Simulation summary

| Crystal | Space group | Method | Remark | E_f [eV atom⁻¹] |
|---|---|---|---|---|
| Ag2GeTe3 | Cmc21 | vdW-DF2 | - | -0.08 |
| ZrAg5 | P4/mmm | rev-vdW-DF2 | doubtful: it includes the strain energy of another functional's geometry | -0.02 |